Calculated properties

crystal	case	theory	remark	N–N bond length [Å]	ω_max of the defect (harmonic, host fixed) [cm-1]	avg. Bader charge per atom of that N [e]
an interstitial N2 molecule in amorphous InGaZnO4 of low density (4.75 g/cm³)	charge 0, as an N2 molecule, with N bonded to no metal, and N bonded to Zn at 2.30 Å	r2SCAN	a learned potential made the glass	1.092	2431	0.01